* ordered Sn$_{0.4375}$Ge$_{0.125}$Si$_{0.4375}$ (space group P3m1): PET-MAD-S 1.6 (machine-learned potential) elastic tensor component C$_{44}$ 23.26 GPa, Poisson's ratio (Voigt–Reuss–Hill average) 0.289, estimated Vickers hardness (empirical correlation) 4.295 GPa, aggregate compressional wave velocity V$_P$ 4.576 km/s, polycrystalline shear wave velocity 2.494 km/s, Debye temperature (elastic) 277.4 K
* ZrVN$_2$ (space group P4/mmm): PET-OMat-S (machine-learned potential) elastic tensor component C$_{44}$ 104.5 GPa, Poisson's ratio (Voigt–Reuss–Hill average) 0.263, aggregate compressional wave velocity V$_P$ 8.001 km/s, polycrystalline shear wave velocity 4.535 km/s, Debye temperature (elastic) 680.3 K
* ordered HgS$_{0.5}$Te$_{0.5}$ (space group P3m1): DFT-r2SCAN elastic tensor component C$_{44}$ 9.10 GPa, Poisson's ratio (Voigt–Reuss–Hill average) 0.386, aggregate compressional wave velocity V$_P$ 2.849 km/s, polycrystalline shear wave velocity 1.228 km/s, Debye temperature (elastic) 131.8 K
* Ru (space group Fm-3m): DFT-PBEsol elastic tensor component C$_{44}$ 276.0 GPa, Poisson's ratio (Voigt–Reuss–Hill average) 0.248, aggregate compressional wave velocity V$_P$ 7.031 km/s, polycrystalline shear wave velocity 4.072 km/s, Debye temperature (elastic) 567.2 K [experimental value: Ru (hcp, P63/mmc): Poisson's ratio = 0.25, longitudinal speed of sound = 6530 m/s, or 6.53 km/s (293 K), transverse speed of sound = 3740 m/s; Ru (hexagonal, P63/mmc): Debye temperature = 600 K (approximate)]
* Al$_2$PN (space group P-4m2): DFT-r2SCAN elastic tensor component C$_{44}$ 97.45 GPa
* Sc$_6$GaAlC$_2$ (space group P4/mmm): PET-OMat-S (machine-learned potential) elastic tensor component C$_{44}$ 78.08 GPa
* W (space group Im-3m): SCAN elastic tensor component C$_{44}$ 138.4 GPa, Poisson's ratio (Voigt–Reuss–Hill average) 0.301, aggregate compressional wave velocity V$_P$ 5.276 km/s, polycrystalline shear wave velocity 2.813 km/s, Debye temperature (elastic) 375.5 K [experimental value: C44 = 153 GPa (single crystal), Poisson's ratio = 0.28 (wire), longitudinal speed of sound = 5220 m/s (298 K, annealed), transverse speed of sound = 2.89 km/s (ultrasonic), Debye temperature = 400 K (bcc)]
* ordered InSb$_{0.5}$P$_{0.5}$ (space group P-4m2): DFT-PBE (remark: doubtful) elastic tensor component C$_{44}$ 29.57 GPa, Poisson's ratio (Voigt–Reuss–Hill average) 0.292, estimated Vickers hardness (empirical correlation) 3.346 GPa, aggregate compressional wave velocity V$_P$ 3.851 km/s, polycrystalline shear wave velocity 2.087 km/s, Debye temperature (elastic) 220.2 K
* InGaPSb (space group R3m), under an applied pressure of 3 GPa: optB88-vdW elastic tensor component C$_{44}$ 25.01 GPa, Poisson's ratio (Voigt–Reuss–Hill average) 0.301, aggregate compressional wave velocity V$_P$ 4.483 km/s, polycrystalline shear wave velocity 2.390 km/s, Debye temperature (elastic) 264.5 K
* ordered W$_{0.375}$Mo$_{0.625}$N (space group P-6m2): PET-OMAD-S (machine-learned potential) elastic tensor component C$_{44}$ 211.1 GPa, Poisson's ratio (Voigt–Reuss–Hill average) 0.280, aggregate compressional wave velocity V$_P$ 7.055 km/s, polycrystalline shear wave velocity 3.899 km/s, Debye temperature (elastic) 602.4 K
* ordered PbS$_{0.2}$Te$_{0.8}$ (space group I4/mmm): GFN1-xTB (tight binding) elastic tensor component C$_{44}$ 12.72 GPa, Poisson's ratio (Voigt–Reuss–Hill average) 0.298
* Cu$_2$HgBr$_4$ (space group I-42m): DFT (LDA) elastic tensor component C$_{44}$ 8.01 GPa, Poisson's ratio (Voigt–Reuss–Hill average) 0.363, aggregate compressional wave velocity V$_P$ 2.410 km/s, polycrystalline shear wave velocity 1.119 km/s, Debye temperature (elastic) 128.4 K
* Sr$_2$GaVO$_6$ (space group P4/mmm): PET-OMat-S (machine-learned potential) elastic tensor component C$_{44}$ 94.31 GPa, Poisson's ratio (Voigt–Reuss–Hill average) 0.251, aggregate compressional wave velocity V$_P$ 7.021 km/s, polycrystalline shear wave velocity 4.051 km/s, Debye temperature (elastic) 584.9 K
* CeMgBiSb (space group P4/nmm): PET-OMat-S (machine-learned potential) elastic tensor component C$_{44}$ 27.30 GPa
* Fe$_2$RuNi (space group R-3m): SevenNet-0 (machine-learned potential) elastic tensor component C$_{44}$ 12.95 GPa, Poisson's ratio (Voigt–Reuss–Hill average) 0.389
* TaAl (space group P4/mmm): DFT-PBEsol elastic tensor component C$_{44}$ 115.0 GPa
* ordered InAs$_{0.5}$Sb$_{0.5}$ (space group P3m1), in the In$_2$PSb lattice: PET-OMat-S (machine-learned potential) elastic tensor component C$_{44}$ 14.48 GPa
* Hg$_2$Mg$_3$S$_4$Se (space group R3m): PET-MAD-S 1.6 (machine-learned potential) elastic tensor component C$_{44}$ 15.55 GPa
* MgCu$_2$TiO$_4$ (space group P-6m2): PET-OMat-S (machine-learned potential) elastic tensor component C$_{44}$ 36.66 GPa
* TaW$_2$Co$_2$ (space group I4/mmm): EAM (force field) elastic tensor component C$_{44}$ 97.34 GPa
* Mn$_2$CoAgSb$_2$ (space group R3m): PET-OMat-S (machine-learned potential) elastic tensor component C$_{44}$ 36.14 GPa
* Cs2AuAlI6 (space group P4/mmm): MACE-MPA-0 (machine-learned potential) elastic tensor component C$_{44}$ 5.68 GPa, Poisson's ratio (Voigt–Reuss–Hill average) 0.304, aggregate compressional wave velocity V$_P$ 2.434 km/s, polycrystalline shear wave velocity 1.292 km/s, Debye temperature (elastic) 124.1 K
* HgBeS$_2$ (space group P4/mmm): PET-OMAD-S (machine-learned potential) elastic tensor component C$_{44}$ 38.75 GPa, Poisson's ratio (Voigt–Reuss–Hill average) 0.320, aggregate compressional wave velocity V$_P$ 4.605 km/s, polycrystalline shear wave velocity 2.368 km/s, Debye temperature (elastic) 307.7 K
* ordered Mg$_{0.5}$Cd$_{0.5}$Ag (space group Fm-3m): DFT-r2SCAN elastic tensor component C$_{44}$ 55.29 GPa, Poisson's ratio (Voigt–Reuss–Hill average) 0.361